We ran r²SCAN+D3(BJ) on the neutral Va_Ga defect (site 2 of 2) in InGa₃Al₂N₆ (P2) (simulation box of 24 atoms) and found that its net spin magnetisation per cell is 3 μB and its largest on-site spin moment is 0.531 μB. We ran r2SCAN meta-GGA on the As_S defect (5-fold site) in yttrium sesquisulfide (Pnma) (4.17% As doping) and found that its net spin magnetisation per cell is 1 μB and its largest on-site spin moment is 0.457 μB. We ran DFT (PBEsol) on Y₃MnAlS₇ (P6₃) and found that its net spin magnetisation per cell is 10 μB and its largest on-site spin moment is 4.113 μB. We ran mBJ on the Ir_W defect in Ba₃W₂O₉ (R3̄c) (1 out of 4) and found that its net spin magnetisation per cell is 3 μB and its largest on-site spin moment is 1.549 μB. We ran r2SCAN meta-GGA on the As_S defect (next to 1 Sb) in Rb₂Ba₃Cu₂Sb₂S₁₀ (P1̄) (1 out of 20) and found that its net spin magnetisation per cell is 1 μB and its largest on-site spin moment is 0.400 μB. When the Zn_Sc defect in wolframite-type scandium orthoniobate (P2/c) (1 out of 8) is calculated with TASK, the net spin magnetisation per cell is 1.003 μB and the largest on-site spin moment is 0.090 μB. When the W_Ge defect in cubic indium digermanate (1 out of 8) is calculated with BEEF-vdW (remark: doubtful: the moment doesn't fit the electron count, so bands are partly filled on this k-mesh), the net spin magnetisation per cell is 1.188 μB and the largest on-site spin moment is 0.832 μB. When the neutral Va_Mn defect in MnB₂GeO₆ (R3̄) (simulation box of 40 atoms) is calculated with TASK, the net spin magnetisation per cell is 13 μB and the largest on-site spin moment is 4.253 μB.